| formula | space group | case | functional | result |
|---|---|---|---|---|
| Ca2LaAg2Ge2 | - | (11-20) film, about 11 Å thick (on the ordered crystal's own axes), with Au for the outermost Ag | DFT-PBEsol | mean distance to the closest neighbouring atom 2.782 angstrom; thickness t measured between outermost atomic centres 9.670 angstrom; distance from a substituent to the closest unsubstituted atom of the slab 2.557 angstrom |
| Ru3Co2Ni | P3m1 | (11-20) surface, 6.6 Å film | DFT-PBEsol | mean distance to the closest neighbouring atom 2.429 angstrom; z_max − z_min of the slab's atomic positions 5.247 angstrom; shortest interatomic distance 2.321 angstrom |